DFT results

compound; case; method; Cd Bader charge q (ground state) [e]; defect-induced change in the Bader charge on cadmium [e]
CdTe; Cu-for-Cd substitution (Cu_{Cd}), charge -1, atom: Cd with 4 Te at 2.82 to 2.86 Å, 4.5 Å from the defect; r2SCAN; 0.60; -0.01